DFT results

AgCdInSe3 (Cm), (010) surface by r2SCAN+rVV10 -> surface energy γ 0.44 J m-2
perovskite DyRhO3, (102)-oriented surface by DFT-r2SCAN -> surface energy γ 2.04 J m-2